First-principles data

LaBi(100)/KBr(100) junction / r²SCAN+rVV10 (remark: this method failed a lab check: work of separation) / work of separation (WoS) 0.595 J/m2